First-principles data

Compound; Space group; Functional; Computed least direct gap by G0W0 with spin-orbit coupling [eV]; Computed excess of the least direct gap over the band gap by G0W0 with spin-orbit coupling [eV]
Cs2LiVO4; Pmn21; G0W0 from r2SCAN (with r2SCAN's spin-orbit coupling added); 6.62; 0.00
LiSbP2Se6; P21/c; G0W0 from r2SCAN (with r2SCAN's spin-orbit coupling added); 2.42; 0.03
LiScTe2; P-3m1; G0W0 from r2SCAN (with r2SCAN's spin-orbit coupling added); 2.12; 0.78
Bi2ScInO6; R3; G0W0 from r2SCAN (with r2SCAN's spin-orbit coupling added); 4.29; 0.26
Li3PH2; P4mm; G0W0 from r2SCAN (without spin-orbit coupling, for such light atoms); 3.97; 1.01
CdIn2S4; Fd-3m; G0W0 from r2SCAN (with r2SCAN's spin-orbit coupling added); 2.54; 0.13
GaSb(PO4)2; C2; G0W0 from r2SCAN (with r2SCAN's spin-orbit coupling added); 7.06; 0.03
RbRhSe2; R-3m; G0W0 from r2SCAN (with r2SCAN's spin-orbit coupling added); 1.66; 0.20